DFT results

| compound | symmetry | case | theory | result |
|---|---|---|---|---|
| Rh$_3$Pb$_2$Te$_2$ | R$\bar{3}$m, No. 166 | - | r²SCAN | density of states within about 0.2 eV of the Fermi level 0.413 states/eV per atom; shear modulus (Hill average) 40.01 GPa; Young's modulus (Hill average) 102.8 GPa; elastic constant C11 143.3 GPa; elastic constant C12 62.85 GPa; elastic constant C13 50.90 GPa |
| TaReS$_4$ | P$\bar{6}$m2, No. 187 | on the lattice of TaReSe4 | rev-vdW-DF2 | theoretical band gap 0.00 eV |
| Pb3HfZrNbO9 | P3m1 | on the lattice of Pb3HfZrTiO9 | GGA-PBEsol | mean distance to the nearest neighbour 2.119 Å; mean distance from the Nb site to its 6 nearest neighbours 1.997 Å |
| Nb4AsP3 | C2 | - | PET-OMat-S (machine-learned potential) | energy of formation -0.90 eV/atom |